Cr3TaCN3 in P3m1, P substituting for C, 1 in 4 by DFT-PBEsol => density of states within about 0.4 eV of the Fermi level 0.501 states/eV per atom, net spin moment of the cell 0.000 μB, spin polarisation near the Fermi level 0.59 %
copper by TPSS => density of states within about 0.4 eV of the Fermi level 0.332 states/eV per atom
rhombohedral BiInAg2Li4 in R3m, No. 160, neutral Bi-on-Li antisite defect (BiLi) (site 4 of 4), 32-atom cell by DFT (r2SCAN) => density of states within about 0.4 eV of the Fermi level 0.226 states/eV per atom
orthorhombic Al4Cu2CoIr in Cmm2, No. 35 by DFT (r2SCAN) => density of states within about 0.4 eV of the Fermi level 0.090 states/eV per atom
hexagonal MoHfS4 in P-6m2, No. 187, neutral vacant Mo site (VMo), 24-atom cell by DFT-PBE => density of states within about 0.4 eV of the Fermi level 0.355 states/eV per atom
monoclinic Al6MoTi in C2/m, No. 12 by r²SCAN+rVV10 => density of states within about 0.4 eV of the Fermi level 0.251 states/eV per atom
trigonal MoTiWS6 in P3m1, No. 156 by r²SCAN+D3(BJ) => density of states within about 0.4 eV of the Fermi level 0.179 states/eV per atom
hexagonal CuSrSb in P63/mmc, No. 194, neutral vacant Sb site (VSb), 24-atom cell by DFT-PBEsol => density of states within about 0.4 eV of the Fermi level 0.309 states/eV per atom
cubic Ag7Li in Fm-3m, No. 225 by DFT-PBE => density of states within about 0.4 eV of the Fermi level 0.289 states/eV per atom
tetragonal Al8CuCoRu2 in P4/mmm, No. 123 by DFT-PBE => density of states within about 0.4 eV of the Fermi level 0.403 states/eV per atom
TiTaTe4 in P-3m1, neutral Te vacancy (next to 3 Ti), 24-atom cell by PBE+D3(BJ) => density of states within about 0.4 eV of the Fermi level 0.696 states/eV per atom
YSc3B8 in P6/mmm, neutral B vacancy (site 2 of 2), 24-atom cell by rev-vdW-DF2 => density of states within about 0.4 eV of the Fermi level 0.338 states/eV per atom
cubic GaAlNb6 in Pm-3, No. 200, Pb dopant on a Ga site (PbGa), 1 in 4 by r²SCAN+rVV10 => density of states within about 0.4 eV of the Fermi level 1.151 states/eV per atom
trigonal SnAuAg2 in P3m1, No. 156 by SCAN (remark: doubtful) => density of states within about 0.4 eV of the Fermi level 0.297 states/eV per atom
alpha-yttrium trialuminide, Zn dopant on an Al site (ZnAl), 1 in 18 by revPBE => density of states within about 0.4 eV of the Fermi level 0.359 states/eV per atom
Zr4CN3 in R-3m by DFT-PBE => density of states within about 0.4 eV of the Fermi level 0.278 states/eV per atom
LiRh in P-6m2, neutral Li vacancy, 36-atom cell by DFT-PBE (remark: doubtful) => density of states within about 0.4 eV of the Fermi level 0.716 states/eV per atom
tetragonal RuTiSr2O6 in P4/mmm, No. 123 by DFT-PBE => density of states within about 0.4 eV of the Fermi level 0.384 states/eV per atom
hexagonal MoTiLa2N4 in P-6m2, No. 187 by DFT (LDA) => density of states within about 0.4 eV of the Fermi level 0.257 states/eV per atom
Si5C3 in Pm, neutral Si vacancy (site 2 of 5), 32-atom cell by LAK => density of states within about 0.4 eV of the Fermi level 0.169 states/eV per atom
rutile-type iridium oxide, Fe dopant on an Ir site (FeIr), 1 in 8 by r²SCAN+rVV10 => density of states within about 0.4 eV of the Fermi level 0.451 states/eV per atom, spin polarisation near the Fermi level -0.89 %, net spin moment of the cell 1.056 μB, largest spin moment on one atom 1.300 μB
orthorhombic Ni3FeLu2B4C2 in C222, No. 21 by DFT (LDA) => density of states within about 0.4 eV of the Fermi level 0.263 states/eV per atom, energy of mixing from LuNi2B2C and LuFe2B2C in the I4/mmm structure -28.99 meV/atom
TiMoS4 in P-6m2, Nb substituting for Ti, 1 in 4 by optB88-vdW => density of states within about 0.4 eV of the Fermi level 0.297 states/eV per atom
rhombohedral Pd2Co5 in R-3m, No. 166, Ni dopant on a Co site (NiCo) (site 1 of 3), 20% Ni by PW91 => density of states within about 0.4 eV of the Fermi level 1.211 states/eV per atom, spin polarisation near the Fermi level -67.87 %, net spin moment of the cell 8.246 μB, largest spin moment on one atom 1.801 μB